α-Al₂O₃ in R-3c, no. 167, Hf_Al–Ge_Al, charge state -2 | DFT (r2SCAN) | Bader charge of O (mean over 3 atoms 2.0 Å from the defect's centre): -1.52 e | Bader charge of O (mean over 3 atoms 2.6 Å from the defect's centre): -1.61 e | Bader charge of Al (mean over 3 atoms 3.2 Å from the defect's centre): 2.52 e | Bader charge of O (mean over 3 atoms 3.2 Å from the defect's centre): -1.62 e | Bader charge of Al (one atom 3.8 Å from the defect's centre): 2.42 e | Bader charge of O (one atom 4.2 Å from the defect's centre): -1.70 e
hydroxylated w-ZnO(0001) with a bridging OH coverage of 5.6 nm⁻², surface O atom (bonded to Zn, and to Si of the adsorbate; accepting an H bond from O; 0.7 Å above the adsorbate-free surface's top heavy atom) beside reacted SiHMe3 (split into C3H9Si (on O) and H (on Zn)), adsorbed at a surface density of 0.92 × 10¹⁴ per cm² | r2SCAN on r2SCAN+rVV10 geometries (remark: the slab has an unscreened polarization field; other products may be lower) | Bader charge of O (ground state): -1.51 e | Bader charge of O (with the core hole, counting its charge): -0.88 e
hydroxylated monoclinic ZrO2(-111), with 4.5 bridging OH per nm², surface O atom (bonded to H and Zr, and to Si of the adsorbate; 0.4 Å above the adsorbate-free surface's top heavy atom) beside intact adsorbed SiF4, coverage 0.75 per nm² | r2SCAN on r2SCAN+rVV10 geometries (remark: a bond of the surface opens) | Bader charge of O (ground state): -1.41 e | Bader charge of O (with the core hole, counting its charge): -0.85 e
hydroxylated monoclinic HfO2(-111), with 2.3 terminal OH and 2.3 bridging OH per nm², surface O atom (bonded to H and Hf, and to Al of the adsorbate; 0.1 Å above the adsorbate-free surface's top heavy atom) beside the adsorbed product of the step O-AlMeCl* + H2O → O-AlCl(OH)* + CH4 (earlier: AlMe2Cl monomer binds at O-H and loses Me as CH4), coverage 0.76 per nm² | r2SCAN on r2SCAN+rVV10 geometries (remark: the product may have lower forms) | Bader charge of O (ground state): -1.42 e | Bader charge of O (with the core hole, counting its charge): -0.86 e
MoSi₂ in I4/mmm, no. 139, brittle cleavage along a (001) sheet of O solutes occupying Si lattice sites, C11b structure with 2.44 O atoms per nm² (equivalently 1 per 4 2D primitive cells), neutral cell, separation between planes 1.33 Å apart, both faces terminated by Si, relaxed fracture surface with O on it | DFT (r2SCAN) | Bader charge of O: -1.40 e | shortest O-Si distance: 1.67 Å | height of O above the outermost host atom: 0.09 Å
monoclinic Ga₂O₃, V_O–Be_Ga, +1 charge state, on the oxygen site coordinated by 3 Ga at 1.84 to 1.94 Å and the gallium site coordinated by 4 O at 1.84 to 1.87 Å | DFT (r2SCAN) | Bader charge of O (mean over 2 atoms 3.8 Å from the defect's centre): -1.30 e | Bader charge of O (one atom 3.9 Å from the defect's centre): -1.31 e | Bader charge of O (mean over 2 atoms 4.0 Å from the defect's centre): -1.30 e | Bader charge of O (mean over 2 atoms 4.9 Å from the defect's centre): -1.31 e
(101) face of alpha-cristobalite SiO₂ carrying 4.9 hydroxyls per square nanometre as single silanols, O atom (bonded to C and Al) of intact adsorbed Al(OEt)3, adsorbed at a surface density of 0.61 × 10¹⁴ per cm² | r2SCAN on r2SCAN+rVV10 geometries | Bader charge of O (ground state): -1.41 e | Bader charge of O (with the core hole, counting its charge): -0.77 e | adsorbate's gain of Bader electrons with the core hole (which overstates the charge transfer): 0.07
(10-10)-oriented AlN whose outermost Al atoms each carry one OH and whose outermost N atoms each carry one H, surface O atom (bonded to H and Al, and to Ga of the adsorbate; donating an H bond to O; level with the adsorbate-free surface's top heavy atom) beside intact adsorbed GaMe3, adsorbed at a surface density of 1.08 × 10¹⁴ per cm² | r2SCAN on r2SCAN+rVV10 geometries (remark: the surface is metastable, as it has a lower form) | Bader charge of O (ground state): -1.49 e | Bader charge of O (with the core hole, counting its charge): -0.90 e
bare TiO₂ anatase (101) surface, surface O atom (bonded to 2 Ti, and to Al of the adsorbate; level with the adsorbate-free surface's top heavy atom) beside intact adsorbed AlCl3, adsorbed at a surface density of 0.86 × 10¹⁴ per cm² | r2SCAN on r2SCAN+rVV10 geometries | Bader charge of O (ground state): -1.36 e | Bader charge of O (with the core hole, counting its charge): -0.84 e
hexagonal La₂O₃ in P-3m1, no. 164, V_O–Ge_La, charge -1, on the O site with 4 La at 2.37 to 2.45 Å, atom: O with 1 Ge at 2.08 Å and 5 La at 2.60 to 2.92 Å, 2.1 Å from the defect | DFT (r2SCAN) | Bader charge of O (ground state): -1.39 e | change in the Bader charge of O (from the perfect crystal): 0.05 e
metal-insulator-metal stack of monoclinic (010) ZrO₂ with (001) TiN electrodes and an additional oxygen dose of 5.5 × 10¹⁴ atoms/cm², O atom (bonded to 1 Mg at 1.99 Å and 2 Zr at 2.00 to 2.05 Å; bonded to the added Mg; 4.2 Å into the monoclinic ZrO2(010) from the electrode's outer plane) at Mg on Zr's site (3.2 Å into the monoclinic ZrO2(010) from the electrode's outer plane) in a stack | DFT (r2SCAN) (remark: one small model of the interface; includes a wider rearrangement of the stack) | Bader charge of O (ground state): -1.34 e | gain of electrons on the atom with a core hole (in the bands within about 1 eV of the Fermi level): 0.00
ordered Hf₀.₅Zr₀.₅O₂ in Pc, no. 7, Ti_Hf–Al_Hf, -1 charge state, polar o-phase, Hf and Zr ordered on alternate (001) planes | DFT (r2SCAN) | Bader charge of O (one atom 1.0 Å from the defect's centre): -1.39 e | Bader charge of O (one atom 1.6 Å from the defect's centre): -1.21 e | Bader charge of O (one atom 2.4 Å from the defect's centre, the lower in value of 2 sorts there): -1.42 e | Bader charge of O (one atom 2.4 Å from the defect's centre, the higher in value of 2 sorts there): -1.28 e | Bader charge of O (one atom 2.8 Å from the defect's centre, the lower in value of 2 sorts there): -1.44 e | Bader charge of O (one atom 2.8 Å from the defect's centre, the higher in value of 2 sorts there): -1.37 e
β-Si3N4(0001) with 6.0 NH2 and 6.0 NH per nm², O atom (in C6H14O3V; bonded to V) of the adsorbed product of the step N-H* + VO(OiPr)3 → N-VO(OiPr)2* + iPrOH, coverage 0.67 per nm² | r2SCAN on r2SCAN+rVV10 geometries (remark: the product may have lower forms; less sure, as electrons probably drifted into a level that the hole pulls down) | Bader charge of O (with the core hole, counting its charge): -0.53 e | adsorbate's gain of Bader electrons with the core hole (which overstates the charge transfer): 0.36
hydroxylated bixbyite Y₂O₃(111) surface with 3.1 bridging OH groups per nm², O atom (in C2H3O2; bonded to C, and to 2 Y of the surface) of reacted acetic acid (split into C2H3O2 (on Y) and H (on O)), adsorbed at a surface density of 0.52 × 10¹⁴ per cm² | r2SCAN on r2SCAN+rVV10 geometries (remark: other products may be lower) | Bader charge of O (ground state): -1.33 e | Bader charge of O (with the core hole, counting its charge): -0.76 e | adsorbate's gain of Bader electrons with the core hole (which overstates the charge transfer): 0.14
bare rutile SnO2(110), surface O atom (bonded to H and 2 Sn; level with the adsorbate-free surface's top heavy atom) beside reacted acetic acid (split into C2H3O2 (on Sn) and H (on O)), coverage 0.78 per nm² | r2SCAN on r2SCAN+rVV10 geometries (remark: other products may be lower) | Bader charge of O (ground state): -1.28 e | Bader charge of O (with the core hole, counting its charge): -0.97 e